crystal; symmetry; functional; remark; electronic DOS in a window of about ±0.2 eV centered on the Fermi energy [states/eV per atom]; average band velocity magnitude at EF [10⁵ m/s]
In (indium metal); P63/mmc; PBEsol; doubtful; 0.448; 12.03